Relaxed structures from a DFT study of these cases:
- C on O's site with added H near the interface of amorphous Al2O3 on amorphous InGaZnO4
- C on O's site near the interface of amorphous Al2O3 on amorphous InGaZnO4

They can include metastable forms and reference structures, such as a clean host or a free molecule. Learned potentials proposed many of the starting structures, and made any amorphous part.

A periodic cell (Al52CGa20HIn20O157Zn20, charge +4, net moment 1 μB), relaxed in HSE06:
271
Lattice="11 0 0 0 11 0 0 0 25.6374" pbc="T T T"
Ga 8.381 3.724 0.145
O 0.343 10.135 0.117
O 7.491 9.534 0.267
In 2.521 3.788 0.377
Zn 3.601 0.555 0.721
O 5.654 7.197 0.694
Zn 6.962 0.339 0.902
O 9.17 5.318 0.89
In 9.413 9.268 0.911
Ga 5.662 5.242 1.021
In 0.121 6.132 1.09
In 3.578 7.563 1.075
O 1.421 7.848 1.117
O 5.787 3.215 1.222
Zn 10.88 2.67 1.333
O 3.773 5.29 1.273
O 8.997 2.701 1.616
O 3.103 2.191 1.727
O 3.372 9.823 1.745
Zn 1.405 9.804 1.788
O 0.893 4.257 1.982
O 0.581 0.955 2.194
Zn 8.187 6.224 2.242
O 8.75 10.718 2.388
O 9.188 7.843 2.504
O 6.02 0.618 2.739
O 6.471 5.604 2.715
Ga 5.886 2.481 2.845
Ga 2.042 1.697 3.111
Zn 3.694 5.114 3.21
O 3.974 7.161 3.183
Ga 10.289 0.182 3.251
O 0.518 6.568 3.314
Zn 9.028 2.893 3.509
O 0.28 9.577 3.505
In 4.125 9.922 3.665
Ga 0.714 4.679 3.791
O 4.598 3.482 3.925
Ga 10.344 7.92 3.927
O 7.198 2.87 4.094
In 7.384 10.571 4.095
O 2.731 0.385 4.242
O 1.269 2.905 4.231
In 5.902 7.011 4.247
Zn 2.232 7.196 4.173
O 5.896 9.136 4.258
O 9.987 4.297 4.499
O 9.872 1.299 4.611
O 2.335 5.288 4.676
H 3.024 2.592 4.903
C 4.047 2.93 5.019
O 7.778 6.721 5.128
O 2.858 8.777 5.071
Zn 1.433 10.099 5.064
O 8.845 9.733 5.341
Zn 0.175 2.537 5.744
O 10.512 7.613 5.698
O 4.794 2.144 5.773
Ga 6.638 2.483 5.79
In 8.724 5.039 5.906
O 7.172 0.737 5.974
O 4.91 6.584 6.09
In 2.598 4.253 6.522
In 9.549 0.329 6.558
In 8.625 8.068 6.652
O 0.592 10.598 6.686
O 7.178 3.916 6.834
Zn 3.011 0.875 6.938
In 3.884 8.204 6.855
O 1.794 2.325 6.975
O 9.768 2.472 7.102
O 0.729 4.756 7.221
Zn 0.211 6.569 7.2
O 4.253 10.35 7.176
Zn 5.702 5.356 7.363
O 9.149 6.164 7.584
O 1.844 7.734 7.625
In 6.487 10.748 7.728
O 4.202 4.176 7.803
O 7.005 8.717 7.776
Ga 0.865 9.323 7.971
O 8.525 0.247 8.388
O 6.164 1.858 8.527
O 10.218 8.683 8.459
In 8.2 2.434 8.552
In 0.282 3.263 8.679
Ga 4.52 2.675 8.78
O 4.316 8.275 8.938
O 3.486 1.147 8.984
Ga 3.934 10.154 9.131
Zn 8.311 5.54 9.249
O 6.213 5.867 9.221
O 2.045 9.874 9.311
O 0.027 1.297 9.438
O 9.282 3.891 9.587
Zn 2.338 7.497 9.566
In 6.379 8.142 9.703
O 5.721 10.367 9.744
Zn 1.752 0.726 9.953
O 1.712 3.937 10.037
Ga 10.036 7.907 10.137
O 8.316 7.179 10.335
In 9.595 0.213 10.423
O 0.554 6.908 10.394
O 4.575 3.458 10.47
Ga 4.925 5.283 10.476
Zn 6.209 1.101 10.598
O 8.05 1.636 10.607
O 3.453 6.432 10.685
Ga 2.863 3.111 11.27
O 9.886 9.371 11.276
O 2.249 1.447 11.656
In 1.132 5.325 11.662
In 9.162 2.972 11.753
O 3.412 9.34 11.832
O 5.946 8.518 11.945
Ga 4.293 7.542 11.992
O 5.573 5.963 12.082
Zn 7.638 6.399 12.137
O 5.27 1.204 12.23
O 10.977 3.641 12.293
O 10.165 0.992 12.403
O 8.183 4.63 12.461
Zn 4.927 10.347 12.514
O 2.829 4.352 12.578
Ga 0.944 1.231 12.935
Ga 9.864 9.009 13.101
O 8.347 7.878 13.268
Ga 2.291 9.08 13.306
O 0.558 8.263 13.428
Zn 4.388 4.934 13.488
O 3.308 7.332 13.493
O 0.456 5.618 13.647
Ga 5.997 2.025 13.669
O 7.868 2.183 13.681
Ga 6.716 8.502 13.815
O 1.536 10.738 13.838
O 5.92 3.826 13.99
Al 0.036 3.976 14.118
Al 7.761 4.092 14.09
O 6.231 10.232 14.096
O 0.771 2.352 14.352
O 9.553 10.058 14.566
Al 0.611 6.976 14.667
In 9.341 1.159 14.84
O 9.407 3.743 14.895
O 7.494 5.62 15.05
O 3.099 9.23 15.077
O 5.761 7.639 15.232
Al 3.648 7.513 15.32
O 5.362 1.493 15.355
O 4.162 5.708 15.363
O 10.194 7.282 15.64
Al 1.93 10.447 15.597
O 1.982 6.756 15.696
Al 6.197 10.973 15.705
O 3.067 3.396 15.768
Al 5.86 5.741 15.853
O 0.675 4.244 15.996
Al 9.83 9.032 16.024
Al 1.395 2.502 16.072
Al 2.457 5.043 16.057
Al 8.631 6.54 16.113
O 7.847 0.362 16.225
O 2.243 0.991 16.282
O 8.189 8.328 16.338
Al 4.616 2.801 16.374
O 0.466 9.692 16.362
O 10.53 1.884 16.564
Al 9.814 3.587 16.724
O 5.775 4.138 16.775
O 5.537 9.784 16.812
Al 6.531 8.267 16.941
O 8.965 5.165 17.218
O 8.098 2.833 17.288
O 3.96 7.678 17.27
O 6.726 6.431 17.363
Al 7.306 4.349 17.641
O 2.726 10.172 17.698
Al 7.929 1.172 17.796
O 2.483 5.226 17.818
Al 4.184 9.322 17.838
O 4.304 1.945 17.869
O 1.554 2.581 18.05
Al 2.654 1.053 18.111
Al 0.985 9.59 18.067
Al 2.74 6.88 18.312
O 6.507 0.552 18.649
Al 10.907 1.791 18.624
O 10.357 3.539 18.554
O 1.387 7.956 18.576
O 10.215 9.107 18.592
Al 1.195 4.299 18.683
O 6.766 8.518 18.72
O 9.337 0.834 18.797
O 0.88 0.206 18.853
O 0.172 5.729 19.093
Al 7.243 6.813 19.158
Al 9.477 5.056 19.3
O 8.978 6.841 19.343
Al 10.723 7.457 19.32
Al 5.114 1.53 19.402
O 7.481 4.761 19.353
O 4.565 9.363 19.623
Al 9.504 10.313 19.666
O 3.394 0.889 19.846
Al 6.412 9.984 19.779
O 3.518 6.733 19.893
O 2.04 4.195 20.295
O 5.925 2.849 20.407
O 5.988 6.423 20.362
O 0.521 1.907 20.511
O 8.022 10.153 20.529
Al 0.992 0.214 20.715
Al 4.852 7.78 20.705
Al 6.141 4.668 20.775
O 5.606 0.373 20.87
Al 3.825 10.499 20.929
Al 3.007 5.488 21.026
O 0.103 7.541 21.049
O 2.111 9.859 20.988
O 9.685 4.741 21.068
O 10.481 10.409 21.099
Al 1.423 3.023 21.448
O 6.179 8.803 21.455
Al 6.497 1.715 21.707
O 4.42 4.609 21.681
Al 0.097 5.796 21.816
Al 1.698 8.162 21.785
O 3.632 8.202 21.995
O 1.871 6.301 22.077
Al 7.599 9.537 22.12
O 8.171 2.214 22.178
Al 8.742 3.951 22.331
O 7.16 4.803 22.316
O 2.79 2.392 22.433
O 0.587 4.029 22.556
Al 10.534 10.076 22.816
O 3.983 10.886 22.759
O 0.959 0.459 22.86
Al 4.191 3.36 22.91
O 9.053 8.936 22.941
O 7.082 0.034 23.1
O 5.611 2.309 23.142
Al 2.62 0.828 23.263
O 10.156 5.981 23.322
O 0.779 8.829 23.277
Al 4.179 7.905 23.62
Al 8.349 1.288 23.717
Al 6.618 5.737 23.729
O 5.082 6.452 23.694
Al 9.359 7.408 23.845
Al 5.415 10.808 23.811
O 9.801 0.35 24.016
O 9.26 3.657 24.069
Al -0.001 4.178 24.168
O 5.397 9.1 24.244
O 7.647 7.111 24.287
Al 0.497 0.764 24.716
O 4.1 3.44 24.681
O 2.875 8.113 24.774
O 2.314 0.707 24.952
Al 1.091 8.493 25.006
O 0.434 2.54 25.111
Al 5.726 2.603 25.073
O 6.702 4.581 25.125
O 7.513 1.947 25.159
O 1.109 5.115 25.165
Al 6.559 8.205 25.221
O 5.271 0.762 25.332
O 10.308 7.795 25.308

A periodic cell (Al52CGa20HIn20O157Zn20, charge +3), relaxed in HSE06:
271
Lattice="11 0 0 0 11 0 0 0 25.6374" pbc="T T T"
O 0.298 10.084 0.099
Ga 8.37 3.733 0.192
O 7.471 9.58 0.255
In 2.551 3.819 0.473
Zn 3.607 0.555 0.734
O 5.613 7.226 0.692
Zn 7.016 0.413 0.924
O 9.126 5.317 0.948
In 9.373 9.218 0.909
Ga 5.66 5.277 1.043
In 0.084 6.095 1.069
In 3.541 7.58 1.069
O 1.376 7.818 1.082
O 5.789 3.263 1.248
O 3.77 5.331 1.342
Zn 10.888 2.611 1.387
O 9.005 2.675 1.631
O 3.341 9.809 1.715
O 3.103 2.176 1.765
Zn 1.377 9.8 1.775
O 0.889 4.227 1.964
O 0.599 0.9 2.198
Zn 8.198 6.175 2.364
O 8.754 10.707 2.364
O 9.101 7.86 2.527
O 6.091 0.692 2.714
O 6.428 5.641 2.748
Ga 5.866 2.542 2.899
Ga 10.283 0.142 3.248
Ga 2.042 1.664 3.154
O 3.943 7.31 3.194
Zn 3.735 5.135 3.291
O 0.427 6.563 3.256
Zn 9.037 2.854 3.538
O 0.263 9.538 3.491
In 4.023 9.721 3.67
Ga 0.682 4.666 3.779
Ga 10.287 7.915 3.927
O 4.671 3.555 4.017
O 7.219 2.894 4.139
Zn 2.14 7.201 4.137
In 7.351 10.591 4.077
O 2.686 0.275 4.221
O 1.191 2.878 4.217
In 5.922 7.038 4.287
O 5.875 9.151 4.267
O 9.917 4.374 4.397
O 9.878 1.267 4.606
H 3.266 2.247 4.65
O 2.278 5.332 4.588
C 3.972 2.945 5.071
O 7.809 6.701 5.131
O 2.769 8.723 5.144
Zn 1.371 10.077 5.099
O 8.809 9.693 5.301
O 10.554 7.625 5.696
O 4.795 2.099 5.847
Zn 0.27 2.392 5.797
Ga 6.595 2.481 5.81
In 8.717 4.98 5.91
O 7.204 0.739 5.993
O 4.92 6.582 6.098
In 2.692 4.105 6.399
In 9.479 0.313 6.532
In 8.668 8.042 6.667
O 0.475 10.547 6.683
Zn 3.217 0.921 6.872
O 7.172 3.903 6.874
In 3.849 8.162 6.885
O 1.801 2.187 7.046
O 9.776 2.484 7.077
O 0.835 4.684 7.145
Zn 0.286 6.481 7.106
O 4.315 10.305 7.184
Zn 5.68 5.324 7.372
O 9.212 6.125 7.565
O 1.811 7.713 7.659
In 6.499 10.725 7.734
O 7.041 8.696 7.781
O 4.182 4.212 7.918
Ga 0.83 9.31 7.977
O 8.529 0.246 8.403
O 10.182 8.706 8.502
O 6.19 1.845 8.575
In 8.229 2.427 8.552
In 0.335 3.256 8.643
Ga 4.55 2.682 8.807
O 3.546 1.127 9.003
O 4.306 8.255 8.957
Ga 3.942 10.144 9.131
Zn 8.336 5.542 9.228
O 6.224 5.877 9.225
O 2.043 9.884 9.283
O 0.015 1.333 9.495
O 9.303 3.893 9.583
Zn 2.323 7.485 9.58
In 6.386 8.125 9.693
O 5.74 10.332 9.756
Zn 1.771 0.753 9.887
O 1.712 3.944 10.055
Ga 10.034 7.91 10.162
O 8.322 7.165 10.343
In 9.603 0.205 10.443
Ga 4.913 5.275 10.449
O 0.555 6.924 10.438
O 4.594 3.444 10.518
Zn 6.223 1.096 10.583
O 8.072 1.631 10.627
O 3.436 6.415 10.699
Ga 2.868 3.11 11.275
O 9.88 9.371 11.313
O 2.246 1.443 11.63
In 9.185 2.996 11.724
In 1.15 5.331 11.673
O 3.424 9.328 11.822
Ga 4.298 7.529 11.99
O 5.955 8.503 11.963
O 5.568 5.954 12.068
Zn 7.629 6.392 12.128
O 5.293 1.188 12.227
O 10.986 3.653 12.304
O 10.162 0.997 12.463
O 8.188 4.629 12.462
Zn 4.953 10.332 12.491
O 2.826 4.336 12.601
Ga 0.96 1.246 12.924
Ga 9.87 8.995 13.137
O 8.357 7.857 13.284
Ga 2.305 9.081 13.299
Zn 4.399 4.925 13.476
O 3.312 7.335 13.497
O 0.574 8.269 13.451
Ga 6.008 2.023 13.661
O 7.873 2.191 13.698
O 0.474 5.629 13.665
Ga 6.728 8.497 13.815
O 1.563 10.749 13.821
O 5.926 3.825 13.992
Al 0.055 3.984 14.121
Al 7.774 4.087 14.09
O 6.253 10.23 14.092
O 0.816 2.372 14.344
O 9.563 10.036 14.605
Al 0.627 6.984 14.69
In 9.361 1.139 14.802
O 9.425 3.761 14.893
O 7.502 5.619 15.051
O 3.122 9.241 15.073
O 5.764 7.64 15.232
O 5.369 1.49 15.349
Al 3.664 7.522 15.319
O 4.171 5.713 15.357
Al 1.953 10.466 15.571
O 2.001 6.767 15.717
O 10.216 7.288 15.677
Al 6.213 10.975 15.696
O 3.085 3.401 15.768
Al 5.868 5.744 15.846
O 0.697 4.25 16.008
Al 1.412 2.51 16.065
Al 2.482 5.049 16.06
Al 8.642 6.544 16.107
Al 9.85 9.037 16.092
O 7.859 0.371 16.217
O 2.265 1 16.279
O 8.192 8.322 16.342
O 0.508 9.704 16.344
Al 4.631 2.803 16.365
O 10.541 1.883 16.54
Al 9.816 3.58 16.712
O 5.781 4.142 16.767
O 5.551 9.79 16.806
Al 6.533 8.267 16.939
O 8.961 5.166 17.218
O 8.1 2.844 17.289
O 3.974 7.691 17.278
O 6.716 6.436 17.362
Al 7.301 4.359 17.642
O 2.758 10.201 17.713
Al 7.936 1.182 17.782
O 2.522 5.225 17.825
Al 4.205 9.335 17.84
O 4.325 1.964 17.871
O 1.568 2.587 18.049
Al 1.022 9.616 18.044
Al 2.681 1.075 18.109
Al 2.743 6.89 18.307
O 10.369 3.538 18.527
O 10.203 9.121 18.501
O 6.514 0.57 18.638
Al 10.917 1.796 18.619
Al 1.19 4.317 18.649
O 1.401 7.987 18.559
O 6.758 8.529 18.719
O 0.885 0.211 18.849
O 9.346 0.839 18.78
O 0.161 5.763 18.944
Al 9.485 5.078 19.233
Al 7.237 6.82 19.156
O 7.471 4.798 19.346
O 8.977 6.867 19.317
Al 10.727 7.468 19.257
Al 5.136 1.563 19.412
O 4.571 9.391 19.628
Al 9.507 10.309 19.628
Al 6.413 10.01 19.769
O 3.405 0.929 19.851
O 3.486 6.757 19.911
O 1.966 4.244 20.311
O 5.934 2.89 20.414
O 5.974 6.45 20.364
O 0.518 1.905 20.506
O 8.028 10.162 20.507
Al 0.996 0.216 20.712
Al 4.842 7.805 20.712
Al 6.152 4.698 20.793
O 5.631 0.42 20.866
Al 3.839 10.543 20.924
O 9.742 4.731 20.97
Al 2.975 5.512 21.046
O 0.128 7.54 20.983
O 2.129 9.876 20.981
O 10.489 10.385 21.062
Al 1.374 3.046 21.453
O 6.161 8.846 21.463
Al 6.524 1.779 21.733
O 4.391 4.627 21.687
Al 0.049 5.82 21.797
Al 1.692 8.171 21.767
O 3.612 8.198 21.999
O 1.821 6.296 22.116
Al 7.575 9.604 22.113
O 8.183 2.341 22.213
O 7.174 4.88 22.325
Al 8.837 4.157 22.394
O 2.742 2.433 22.468
O 0.493 4.004 22.587
O 3.992 10.933 22.742
O 0.955 0.445 22.844
Al 10.506 10.082 22.788
Al 4.161 3.394 22.935
O 9.016 8.976 22.925
O 7.079 0.113 23.082
O 9.844 5.981 23.108
O 5.593 2.365 23.152
O 0.741 8.819 23.248
Al 2.61 0.838 23.263
Al 4.16 7.928 23.626
Al 8.382 1.389 23.717
Al 6.589 5.774 23.745
O 5.041 6.462 23.693
Al 9.267 7.433 23.803
Al 5.415 10.86 23.815
O 9.794 0.367 23.986
O 9.298 3.637 24.145
Al 0.07 3.913 24.246
O 5.365 9.143 24.244
O 7.583 7.166 24.31
Al 0.5 0.668 24.725
O 4.074 3.467 24.713
O 2.839 8.109 24.757
O 2.317 0.614 24.945
Al 1.053 8.464 24.982
Al 5.718 2.643 25.094
O 6.691 4.611 25.133
O 1.066 5.036 25.148
O 7.506 1.983 25.172
O 0.452 2.41 25.163
Al 6.517 8.259 25.245
O 5.262 0.807 25.332
O 10.271 7.745 25.25

A periodic cell (Al52Ga20In20O158Zn20), relaxed in r2SCAN:
270
Lattice="11 0 0 0 11 0 0 0 25.6374" pbc="T T T"
Ga 8.412 3.642 0.241
O 7.464 9.544 0.294
In 2.639 3.841 0.488
O 5.854 7.071 0.586
Zn 3.558 0.574 0.717
O 9.106 5.33 0.811
In 0.101 6.076 0.932
In 3.755 7.433 0.876
Ga 5.735 5.138 1.036
Zn 6.921 0.269 1.071
O 1.606 7.657 1.121
O 5.808 3.14 1.231
O 3.895 5.336 1.24
In 9.331 9.189 1.178
Zn 10.961 2.687 1.634
O 2.965 10.031 1.681
Zn 1.038 10.165 1.711
O 3.098 2.192 1.766
O 9.03 2.791 1.78
O 0.963 4.361 1.954
O 0.446 0.953 2.316
O 5.486 0.434 2.587
Zn 8.448 5.609 2.6
O 8.244 10.903 2.63
Ga 5.366 2.297 2.784
O 6.354 5.509 2.783
O 4.41 7.913 2.794
O 8.457 7.667 2.888
Zn 2.046 7.546 3.053
Ga 9.962 0.34 3.198
O 0.177 6.632 3.155
In 6.394 7.603 3.436
In 4.009 9.913 3.446
Ga 2.541 2.073 3.528
O 10.885 9.694 3.629
Zn 8.624 2.961 3.703
Ga 1.069 4.93 3.745
Zn 4.537 4.959 3.85
Ga 10.059 7.976 3.836
O 2.769 5.806 3.944
O 4.175 2.962 4.05
O 6.786 2.369 4.069
O 1.193 3.08 4.2
O 9.009 4.779 4.24
In 6.966 0.182 4.336
O 2.774 0.442 4.478
O 9.593 1.466 4.59
O 5.717 9.415 4.58
O 2.446 8.57 4.667
Zn 1.288 10.096 4.964
O 5.684 4.777 5.441
O 6.972 7.27 5.522
O 0.768 5.268 5.643
O 10.094 7.9 5.637
Ga 5.891 2.88 5.83
In 7.731 5.241 5.795
In 2.365 6.752 5.84
Zn 0.439 3.294 5.898
O 5.659 0.978 6.004
O 8.114 10.378 5.977
Zn 3.688 0.686 6.219
In 5.295 8.321 6.434
In 9.762 0.722 6.525
O 0.489 10.53 6.641
O 7.575 3.285 6.681
Zn 10.574 6.288 6.706
In 8.457 8.374 6.799
O 2.265 3.14 6.992
O 4.032 6.787 7.03
O 4.15 9.979 7.119
O 10.386 2.602 7.229
Zn 4.973 5.134 7.314
O 4.801 3.245 7.353
O 8.789 6.224 7.396
O 2.615 1.821 7.538
O 1.132 7.405 7.469
In 6.677 0.017 7.636
Ga 0.577 9.186 7.85
O 6.745 8.902 7.962
O 1.992 3.958 8.126
O 8.598 0.713 8.262
In 7.948 2.731 8.648
O 9.882 8.898 8.584
Ga 4.285 2.195 8.777
O 6.14 5.36 8.947
Ga 3.657 9.86 8.872
O 6.083 1.561 9.005
In 0.307 3.006 9.04
Zn 8.122 5.583 9.106
Zn 2.035 7.123 9.156
O 1.863 9.376 9.196
O 3.634 0.566 9.543
O 9.378 4.072 9.541
O 4.585 8.532 9.733
O 0.143 1.036 9.863
In 6.652 8.527 10.127
In 9.307 0.089 10.224
O 4.035 3.43 10.217
Ga 4.849 5.162 10.242
Ga 10.015 7.917 10.187
Zn 1.839 0.19 10.343
O 3.284 6.294 10.374
O 0.479 6.856 10.409
O 8.29 7.127 10.357
O 7.358 10.364 10.587
O 8.238 1.931 10.713
Zn 6.473 1.084 10.899
O 0.87 3.774 11.02
Ga 2.662 3.076 11.448
Ga 3.948 7.902 11.427
O 10.059 9.393 11.35
In 9.655 3.174 11.562
O 5.679 5.82 11.777
O 2.27 1.369 11.877
In 1.558 5.78 11.863
O 3.109 9.659 11.861
Zn 7.644 6.202 12.048
O 5.59 8.547 12.163
O 5.235 1.353 12.345
O 8.55 4.598 12.563
Zn 4.757 10.495 12.582
O 2.924 4.359 12.701
O 10.195 1.425 12.828
O 2.92 7.237 12.885
Ga 0.998 1.184 13.147
Ga 9.723 8.894 13.07
Zn 4.546 5.135 13.202
O 8.184 7.816 13.182
Ga 2.114 9.004 13.279
O 0.422 8.133 13.491
O 0.355 5.449 13.628
Ga 5.923 2.166 13.798
Ga 6.563 8.489 13.755
O 7.743 2.221 13.952
O 1.414 10.641 14.01
O 5.982 4.044 14.095
Al 7.946 4.03 14.11
O 6.208 10.251 14.114
O 1.117 2.572 14.331
Al 0.151 3.997 14.52
O 9.528 9.947 14.555
Al 0.562 6.842 14.684
In 9.302 1.067 14.779
O 9.511 3.668 15.02
O 3.121 9.07 14.967
O 7.649 5.555 15.064
O 4.189 5.691 15.241
O 5.75 7.556 15.224
Al 3.742 7.462 15.438
O 5.37 1.475 15.457
Al 5.926 5.444 15.581
O 2.045 6.677 15.576
O 10.221 7.147 15.748
Al 2.007 10.314 15.687
Al 6.237 10.941 15.715
O 3.169 3.338 15.877
Al 2.608 5.003 16.046
Al 9.864 8.942 15.994
Al 1.521 2.443 16.129
O 0.829 4.254 16.163
O 7.89 0.271 16.263
O 2.329 0.906 16.303
Al 8.628 6.464 16.254
O 8.229 8.274 16.366
O 0.499 9.581 16.404
O 10.623 1.815 16.501
Al 4.649 2.708 16.52
Al 9.732 3.384 16.833
O 5.781 4.073 16.805
O 5.561 9.706 16.783
Al 6.554 8.163 16.902
O 8.989 5.02 17.277
O 6.847 6.332 17.334
O 4.01 7.615 17.295
O 8.063 2.728 17.354
O 2.78 10.054 17.64
Al 7.297 4.299 17.682
Al 7.959 1.052 17.841
O 2.635 5.185 17.817
Al 4.268 9.264 17.877
O 4.335 1.851 17.993
O 1.629 2.513 18.071
Al 1.021 9.508 18.113
Al 2.69 0.949 18.179
Al 2.816 6.818 18.368
O 10.393 3.409 18.556
Al 1.24 4.269 18.574
O 1.456 7.875 18.559
O 6.532 0.438 18.662
Al 10.993 1.709 18.703
O 6.791 8.443 18.694
O 10.29 9.037 18.658
O 9.415 0.747 18.792
O 0.179 5.677 18.82
O 0.983 0.144 18.854
Al 7.292 6.753 19.144
Al 9.531 4.978 19.227
O 9.023 6.775 19.307
Al 10.775 7.357 19.27
O 7.532 4.677 19.381
Al 5.162 1.418 19.518
O 4.629 9.273 19.63
Al 9.581 10.249 19.715
Al 6.476 9.897 19.809
O 3.412 0.744 19.924
O 3.557 6.69 19.946
O 1.976 4.228 20.275
O 6.034 6.339 20.316
O 6.004 2.747 20.443
O 0.585 1.84 20.494
O 8.088 10.1 20.535
Al 4.953 7.696 20.72
Al 1.104 0.152 20.802
Al 6.228 4.58 20.794
O 5.671 0.273 20.895
O 9.857 4.643 20.943
O 2.134 9.697 20.874
Al 3.052 5.42 21.047
O 0.203 7.359 20.979
Al 3.858 10.309 21.004
O 10.563 10.365 21.127
Al 1.448 2.992 21.423
O 6.295 8.718 21.434
O 4.493 4.563 21.62
Al 1.745 8.08 21.745
Al 6.631 1.613 21.79
Al 0.158 5.691 21.843
O 3.732 8.251 21.943
O 8.271 2.288 22.15
O 1.948 6.222 22.148
Al 7.665 9.543 22.165
O 2.903 2.456 22.321
O 7.248 4.817 22.302
Al 8.906 4.11 22.36
O 0.579 3.901 22.602
O 1.181 0.437 22.726
O 4.057 10.838 22.783
Al 4.285 3.384 22.925
Al 10.614 10.038 22.861
O 7.138 0.076 23.045
O 9.128 8.925 22.958
O 5.668 2.292 23.141
O 9.886 5.838 23.097
Al 2.785 0.929 23.209
O 0.862 8.755 23.167
O 5.146 6.41 23.531
Al 4.299 7.896 23.553
Al 6.687 5.711 23.748
Al 8.62 1.56 23.764
Al 9.426 7.351 23.811
O 9.97 0.428 23.899
Al 5.515 10.803 23.851
O 9.332 3.465 24.076
O 7.715 7.103 24.232
O 5.515 9.06 24.188
Al 0.111 3.82 24.274
Al 0.661 0.759 24.695
O 4.175 3.48 24.673
O 2.976 8.059 24.666
O 2.457 1.092 24.86
Al 1.214 8.462 24.951
Al 5.791 2.58 25.084
O 6.748 4.502 25.091
O 1.149 4.97 25.064
O 10.564 7.613 25.131
O 7.587 1.942 25.185
Al 6.688 8.191 25.206
O 5.303 0.753 25.334
O 0.334 2.397 25.299
O 0.766 10.131 25.398
